Calculated properties

## SnSi3 [R3m], +1.6% biaxial strain parallel to (0001)
SevenNet-l3i5 (machine-learned potential) results
strain energy per atom: 4.609 meV/atom
mean biaxial stress (tension positive): 1.901 GPa

## Mg2Cd3SSe4 [R3m], +0.75% biaxial strain parallel to (0001)
PET-MAD-S 1.6 (machine-learned potential) results
strain energy per atom: 0.819 meV/atom
mean biaxial stress (tension positive): 0.642 GPa